## LiTl2ZnScTe4 [R3m]
r2SCAN meta-GGA results
calculated band-gap energy: 0.57 eV